DFT results

When indium(I) bromide (InBr) (Cmcm, #63) is calculated with PBE+D3, the static dielectric constant is 37. Experiment gives it a static permittivity of 34.7. When zinc-blende boron phosphide (F4̄3m, #216) is calculated with r²SCAN+rVV10, the static dielectric constant is 9. Measurements on it find a static permittivity of 11 (cubic, 298 K).